At the DFT-r2SCAN level, monoclinic Rb2SrCd2S4 (C2/m, #12) (+2% biaxial strain in the (001) plane, other dimensions held) shows a total (electronic + ionic) dielectric constant of 10.6.